NaLuGeO4 [Pnma] by DFT (r2SCAN) => electronic permittivity 3.12, ionic permittivity 5.20, refractive index 1.77, birefringence 0.042, reflectance below the gap 0.077, electronic polarisability 9.23 Å³ per formula unit
Ru2O5 [C2/m, #12] by r2SCAN and PBEsol+U => electronic permittivity 17.6, ionic permittivity 8.34, refractive index 4.19, birefringence 2.350, reflectance below the gap 0.378, electronic polarisability 17.6 Å³ per formula unit
VRe2O9 [Cmc21, #36] by r2SCAN+U+rVV10 and HSE06 => electronic permittivity 3.33, ionic permittivity 2.44, refractive index 1.82, birefringence 0.121, reflectance below the gap 0.085, electronic polarisability 18.6 Å³ per formula unit
Zn2SiO5 [Imm2, #44] by hybrid DFT (HSE06) => electronic permittivity 2.61, refractive index 1.62, birefringence 0.066, reflectance below the gap 0.055, electronic polarisability 9.05 Å³ per formula unit